Calculated properties

* RuTi [Pm-3m], Y diffusion via vacancies, starting from Y on Ru's site and a vacancy of Ru, whose lowest pair has Y moved to Ti's site: optB86b-vdW on r²SCAN geometries (remark: not checked against measurements; a structure wasn't relaxed in its final electronic state; may not be converged with the cell's size; the host rearranges differently round the pair and the lone vacancy) solute-vacancy binding energy (positive if they attract) 1.05 eV
* molybdenum hemicarbide [Pbcn], K diffusion via vacancies, on Mo's site, paired with a vacancy of Mo, axes a < c < b: optB86b-vdW on r²SCAN geometries (remark: not checked against measurements) solute-vacancy binding energy (positive if they attract) 2.44 eV
* MoP [P-6m2], Cd migration by the vacancy mechanism, on Mo's site, paired with a vacancy of Mo: PBEsol on r²SCAN geometries (remark: not checked against measurements; a structure wasn't relaxed in its final electronic state) solute-vacancy binding energy (positive if they attract) 0.30 eV
* Mo3Al [Pm-3n], Ti migration by the vacancy mechanism, on Mo's site, paired with a vacancy of Mo: optB86b-vdW on r²SCAN geometries (remark: not checked against measurements) solute-vacancy binding energy (positive if they attract) 0.09 eV
* titanium [P6<sub>3</sub>/mmc], Ni diffusion via vacancies, on Ti's site, paired with a vacancy of Ti: r²SCAN (remark: not checked against measurements) solute-vacancy binding energy (positive if they attract) 0.18 eV
* tungsten monocarbide [P-6m2], Ge diffusion via vacancies, on W's site, paired with a vacancy of W: optB86b-vdW on r²SCAN geometries (remark: not checked against measurements) solute-vacancy binding energy (positive if they attract) 0.75 eV
* ruthenium monoaluminide [Pm-3m], Bi diffusion via vacancies, on Al's site, paired with a vacancy of Al: PBEsol on r²SCAN geometries (remark: not checked against measurements; a structure wasn't relaxed in its final electronic state; the vacancy wasn't relaxed in its final electronic state; in the lowest pair an atom of Ru has filled the Al vacancy and left its own site empty) solute-vacancy binding energy (positive if they attract) 0.57 eV
* Nb4N3 [I4/mmm], Cr migration by the vacancy mechanism, on Nb's site, paired with a vacancy of Nb: r²SCAN (remark: not checked against measurements) solute-vacancy binding energy (positive if they attract) 0.12 eV
* tantalum heminitride [P-31m], vanadium diffusion via vacancies, on Ta's site, paired with a vacancy of Ta: RPBE on r²SCAN geometries (remark: not checked against measurements) solute-vacancy binding energy (positive if they attract) 0.17 eV
* zirconium disilicide [Cmcm], Pd diffusion via vacancies, on Zr's site, paired with a vacancy of Zr, axes c < a < b: optB86b-vdW on r²SCAN geometries (remark: not checked against measurements) solute-vacancy binding energy (positive if they attract) -0.09 eV
* Al<sub>3</sub>Ni<sub>2</sub> [P-3m1], Mg diffusion via vacancies, on Al's site, paired with a vacancy of Al: r²SCAN (remark: not checked against measurements; the host rearranges differently round the pair and the lone vacancy; in the lowest pair an atom of Ni has filled the Al vacancy and left its own site empty) solute-vacancy binding energy (positive if they attract) 0.26 eV
* TiN [Fm-3m], Sn migration by the vacancy mechanism, on N's site, paired with a vacancy of N: PBEsol on r²SCAN geometries (remark: not checked against measurements) solute-vacancy binding energy (positive if they attract) 0.25 eV